AgZnInSe3 in Cm was studied in HSE06, where its calculated min. direct gap equals 0.95 eV and its calculated energy gap including spin-orbit interaction equals 0.93 eV.

Ti2Ir2SnS in I-42d was studied in HSE06, where its calculated Eg equals 1.03 eV.